{"formula": "FeP3N6", "sg": "Ibam", "xc": "r²SCAN+rVV10", "ρ [g/cm³]": 3.69, "ΔE vs. competing phases [meV/atom]": -50, "energy of cohesion [eV per atom]": 4.89}